{"formula": "TaS2", "sg": "Fmm2, No. 42", "case": "optimized from a Cmm2 structure", "xc": "LDA+SOC", "calculated bandgap energy [eV]": 0.00}
{"formula": "In6GaP2Sb5", "sg": "R3m, No. 160", "xc": "DFT-r2SCAN", "atomic volume [Å³/atom]": 31.7}
{"formula": "Cr2Ta2C3", "sg": "C2/m, No. 12", "xc": "DFT-HSE06", "electronic DOS in a window of about ±0.2 eV centered on the Fermi energy [states/eV per atom]": 0.254, "Voigt–Reuss–Hill shear modulus [GPa]": 179.6, "VRH Young's modulus [GPa]": 443.1, "Poisson's ratio (Hill)": 0.234, "longitudinal wave velocity of the polycrystalline aggregate [km/s]": 6.801, "isotropic aggregate VS [km/s]": 4.010}
{"formula": "TiMoSe2Te2", "sg": "C2/m, No. 12", "xc": "r2SCAN+D3(BJ)", "cell parameter a [Å]": 27.40, "unit-cell parameter b [Å]": 3.484, "c-axis lattice parameter [Å]": 6.122, "crystal density [g/cm3]": 6.494, "⟨dNN⟩ [Å]": 2.597, "lattice angle β of the conventional cell [°]": 102.9}
{"formula": "ScMnGe", "sg": "I4/mmm, No. 139", "xc": "r2SCAN+rVV10", "remark": "doubtful: it includes the strain energy of another functional's geometry", "formation enthalpy [eV per atom]": -0.67}
{"formula": "Sn5SiGe6", "sg": "P3m1, No. 156", "case": "-2% (0001) biaxial strain", "xc": "AM05", "atomic volume [Å³/atom]": 26.9}
{"formula": "NiInGaTe4", "sg": "I-4, No. 82", "xc": "DFT-r2SCAN", "electronic DOS in a window of about ±0.2 eV centered on the Fermi energy [states/eV per atom]": 0.819}
{"formula": "Mg2Y3Al", "sg": "P-3m1, No. 164", "xc": "DFT-PBEsol", "bulk modulus K [GPa]": 52}